Computed values

r²SCAN on HSE06 geometries run on zinc-blende GaAs, Cr atom occupying a Ga lattice site, charge 0, spin 3/2, about C3v symmetry, nucleus: As with 4 Ga at 2.45 Å, 6.25 Å from the atom with the most spin, mean of 3 alike (remark: rough, as it's sensitive to the k-mesh) finished: C_Q(⁷⁵As) = 4.73 MHz
rev-vdW-DF2 run on Si3H8* → SiH3SiH2SiH2* + H* step on Ni-terminated δ-Ni2Si(100), indexed with b < a < c, at an Si precoverage of 13.4 nm⁻², A = 1.05 nm² (remark: the surface itself rearranges) finished: TS Si···H distance (bond cleavage) = 1.73 angstrom, ν_imag of the transition state (magnitude, slab frozen) = 163 cm-1, net Bader charge of the adsorbate at the transition state = -0.26 e, ZPE correction to E_a,fwd = -0.05 eV
DFT (r2SCAN) run on non-crystalline In-Ga oxide of metal composition In:Ga = 1:5, Ga atom (bonded to 5 O; 3.33 Å from the defect) at an O vacancy (charge +2; the missing O was bonded to 1 In and 2 Ga; nearest metals Ga at 2.2 Å, Ga at 2.4 Å, Ga at 2.8 Å, Ga at 2.8 Å and In at 2.9 Å) (remark: not checked against measurements; a learned potential made the glass; without the cell's charged background, about 0.2 eV higher per unit of positive charge; with the core hole its sign may differ) finished: initial-state Ga 1s core-level binding energy shift relative to the Ga average in the defect-free film = -0.35 eV, Ga 1s binding energy shift in the initial-state approximation, relative to the same atom without the defect = 0.15 eV
harmonic transition-state theory on RPBE//rev-vdW-DF2 run on N2O(ads) → N2(ads) + O(ads) on Ir(111) at a PF3 precoverage of 2.9 nm⁻², A = 1.03 nm² finished: base-10 logarithm of the per-site reverse rate constant in s⁻¹ at 300 °C and unit coverages = -7.9, common logarithm of the reaction probability per surface collision from the gas phase at 300 °C, layer blocking not included = -7.2
rev-vdW-DF2 run on cleavage of one Br atom from adsorbed SiBr2I to form SiBrI* and Br* on the Sc/Si termination of ScSi(010) (axes chosen so that c < a < b) (remark: further bonds break past the saddle) finished: TS Br···Si distance (bond cleavage) = 2.83 angstrom, ν_imag of the transition state (magnitude, slab frozen) = 59 cm-1, net Bader charge of the adsorbate at the transition state = -1.21 e, ZPE correction to E_a,fwd = -0.01 eV
r²SCAN-D4//ωB97X-D3(BJ) run on reaction of GaH2(C2H5) with H2 to form GaH3 and C2H6 in the gas phase (remark: the same calculation in ωB97M-V missed its lab check on activation energies) finished: enthalpy of activation at 298 K (singlet pathway, from separated reactants) = 103.7 kJ/mol
harmonic transition-state theory on rev-vdW-DF2 run on formation of SiH3SiHSiH3* and H* from Si3H8* on the Ni/Si-terminated NiSi(111) slab with CO preadsorbed at a surface density of 8.6 nm⁻², A = 1.16 nm² (remark: this method missed its lab check on clean surfaces' barriers; the surface itself rearranges; the layer rearranges into a higher form than its reference, and a lower one may exist; the barrier may be too high, as the path starts above the reactants' lowest state) finished: base-10 logarithm of the per-site reverse rate constant in s⁻¹ at 300 °C and unit coverages = 0.6
LAK on r²SCAN+rVV10 geometries run on 2H-WSe2:Cl (P63/mmc, [Cl] = 5.0×10²⁰ cm⁻³, 1.56% of Se sites), layered bulk, neutral dopants in a periodic supercell, undoped r2SCAN+rVV10 lattice parameters, without SOC (remark: not checked against measurements) finished: Fermi energy measured from the bottom of the conduction band in the dopant-free host with as many added electrons and a uniform neutralizing background = 0.134 eV
HSE06 on r²SCAN geometries run on Se-doped SiGe (F-43m, 6.25% of Ge sites substituted, 1.5×10²¹ cm⁻³), chemically ordered alloy, periodic neutral impurities, r2SCAN lattice of the undoped host, spin-orbit coupling neglected (remark: not checked against measurements; its carriers are neither clearly free nor bound) finished: computed eigenvalue gap between occupied and empty bands of the doped system on the k-mesh used = 0.081 eV
B2GP-PLYP-D3(BJ)//ωB97X-D3(BJ) run on gaseous PdF(acac)⁺, doublet, cation of: (acetylacetonato)fluoropalladium finished: electronic energy difference E(quartet) − E(doublet) = 0.52 eV
r²SCAN on HSE06 geometries run on monoclinic HfO2 [P21/c, #14], vanadium atom occupying a Hf lattice site, charge 0, spin 1/2, about C1 symmetry, nucleus: Hf with 7 O at 2.03 to 2.26 Å, 3.19 Å from the atom with the most spin (remark: hardly checked against measurements for such a metal; the isotropic part lacks core polarization) finished: A_iso(¹⁷⁷Hf) = 9.15 MHz, dipolar ¹⁷⁷Hf hyperfine coupling constant T (A∥ = a_iso + 2T) = 0.36 MHz
r²SCAN+rVV10 run on nonpolar orthorhombic Pbcn polymorph of Hf0.5Zr0.5O2 at cation fractions of 6.25% Sc and 3.12% W, σ = 0, single SQS configuration, Zr15Hf14Sc2WO64 (remark: not checked against measurements) finished: energy relative to the polar orthorhombic Pca2_1 phase = 73.1 meV per formula unit
DD-r²SCAN run on HfSiO4 [I41/amd], Al on Si's site next to N on O's site, in its lowest form at each charge (remark: not checked against measurements) finished: charge-state +3 relaxation volume, Fermi level pinned to the valence band edge = 7.7 Å³, relaxation volume for q = +3, E_F at the CBM = 19.3 Å³
DFT (PBEsol) run on Mo [Im-3m, #229], randomly distributed substitutional Ta on Mo sites, 12.0 defects per 100 lattice sites finished: N(E_F) = 0.50 states/(eV atom)
B3LYP-D4/C-PCM with no outer waters run on aqueous [CrF3(H2O)2]⁻, square pyramidal, quintet finished: largest harmonic wavenumber = 3842 cm-1
r²SCAN-D4//ωB97X-D3(BJ) run on gas-phase reaction CoCp(CO)2 + SiF(OSiH3)3 → CoF(CO)2 + Si(OSiH3)3(cyclo[CHCHCHCHCH]), second reactant: a molecular model of a fluoride; surface modeled: silica (remark: not checked against measurements) finished: enthalpy change from reactants to products at 298 K = 264.7 kJ/mol
hybrid DFT (HSE06) run on BN [F-43m], O on N's site next to a vacancy of B, charge +1, spin 3/2, about C3v symmetry, nucleus: B with 4 N at 1.56 to 1.57 Å, 3.81 Å from the atom with the most spin, mean of 3 alike (remark: a state with opposed spins is lower; not HSE06's ground state) finished: C_Q(¹¹B) = 0.12 MHz, Voronoi spin population of the atom = 0.006 electrons, integrated s spin density inside the atomic PAW sphere = 0.001 electrons, p-orbital spin population in the atom's PAW sphere = 0.005 electrons
r²SCAN ΔSCF run on zinc-blende GaSb, Sb-on-Ga antisite, charge 0, atom: Ga with 4 Sb at 2.65 Å, 4.4 Å from the defect (remark: such values missed their lab check, which had only other elements; one k-point can split like atoms by about 0.3 eV) finished: Ga 2p core-level shift relative to the perfect crystal = 0.07 eV, Ga 2p BE shift due to initial-state effects, relative to the perfect lattice = 0.09 eV, ΔE_B(Ga 2p) due to final-state effects (vs. the pristine host) = -0.02 eV
DFT (PBEsol) run on hydroxylated α-Al2O3(0001), with 15.3 bridging OH per nm², band of the O-H stretch of hydrogen-bonded OH bonded to two Al (the higher in wavenumber of 2 such; one mode per cell) at the reacting site after the step O-H* + (O)2MoF4* → (O)3MoF3* + HF (earlier: MoF6 binds at O-H and loses F as HF, then the grafted group loses F as HF to another O-H), 1.4 nm² cell (remark: such values missed their lab check in r2SCAN+rVV10; the product may have lower forms) finished: ν̃_harm = 3434 cm-1
rev-vdW-DF2 run on Si3H8* + I* → SiH3SiH2SiH2* + HI* at the Si-terminated (110) facet of Mo3Si with 5.9 I per nm² already preadsorbed, A = 1.35 nm² (remark: this method missed its lab check on clean surfaces' barriers; the layer rearranges into a higher form than its reference, and a lower one may exist; it binds differently on the clean surface) finished: transition-state energy relative to that on the clean surface, both referenced to the gas phase = 3.79 eV
DFT (r2SCAN) run on a-In–Ga–Zn–O with cation ratio In:Ga:Zn = 1:3:6, In atom (bonded to 5 O and 1 H; to 6 O without the defect; 2.10 Å from the defect) at an O vacancy holding two H (charge 0; as two H on metals; the missing O was bonded to 3 In and 1 Zn; nearest metals Zn at 2.3 Å, In at 2.3 Å, In at 2.4 Å, In at 2.5 Å and In at 3.0 Å) (remark: not checked against measurements; a learned potential made the glass; with the core hole its sign may differ) finished: initial-state In 1s core-level binding energy shift relative to the In average in the defect-free film = 0.11 eV, In 1s binding energy shift in the initial-state approximation, relative to the same atom without the defect = 0.09 eV
transition-state theory with Eckart tunneling on CCSD(T)//ωB97X-D3(BJ) run on vapor-phase oxidative addition (OA) step Pt(CH2CHCH2)2 + H2O → PtH(CH2CHCH2)2(OH) (remark: the same calculation in ωB97M-V missed its lab check on rates; part of the path wasn't followed, so the barrier may be higher; may be far slower at low pressure; its basis overbinds saddles with such heavy atoms, so the barrier is probably too low) finished: log10 of the bimolecular rate constant in cm³/(molecule·s) at 100 °C (high-pressure limit) = -39.8, log10 of the bimolecular rate constant in cm³/(molecule·s) at 200 °C (high-pressure limit) = -34.0, log10 of the bimolecular rate constant in cm³/(molecule·s) at 300 °C (high-pressure limit) = -30.2, log10 of the bimolecular rate constant in cm³/(molecule·s) at 400 °C (high-pressure limit) = -27.6
DFT (r2SCAN) run on CuAu-type InGaAs2, Be-Si pair (Be_{Ga}–Si_{In}), ordered alloy, lowest-energy configuration for each charge state (remark: not checked against measurements) finished: relaxation volume in charge state 0 = -28.1 Å³, dE_f/dε for biaxial strain in the (001) plane, tension positive, q = 0 = 98 meV/%, formation energy change per unit tensile strain under uniaxial stress along [100] (tetragonal axes), lowest value over orientations, q = 0 = 47 meV/%, max. dE_f/dε over orientations (uniaxial stress ∥ [100], tetragonal cell, tensile ε > 0, q = 0) = 49 meV/%
r²SCAN-D4/SMD//B3LYP-D4 run on neutral Al–P bond hydrolysis in AlCl2(H2O)–PH2 (AlP cluster model) in water, extra explicit H2O: 3, medium: pure water, reaction: hydrolysis (remark: this method missed its lab check; the metal has fewer neighbors than in many solids, so may react far more easily than its film; the metal may hold too few waters; ωB97M-V's barriers on metals are below measured ones) finished: ΔG‡(25 °C, largest rise from reactants or any earlier minimum) = 22.3 kJ/mol, log10 of the per-bond transition state theory rate in s⁻¹ at 25 °C in pure H2O = 8.9